α-cristobalite SiO2(101) with 4.9 single silanols per nm², band of the Zr-O stretch of OH bonded to Hf and Zr (mixed with the Hf-O stretch of O bonded to Hf and Zr; one mode per cell) at the reacting site after the step Zr-O-H* + Hf(NMe2)4 → Zr-O-Hf(NMe2)3* + HNMe2 (earlier: ZrCl4 binds at O-H and loses Cl as HCl, then H2O replaces the grafted group's Cl with OH, releasing HCl (three times)), 1.6 nm² cell by r2SCAN+rVV10 (remark: not checked against measurements; the product may have lower forms; less sure, as it couples to atoms that were held) -> infrared intensity (per cell, field normal to the surface) 59 km/mol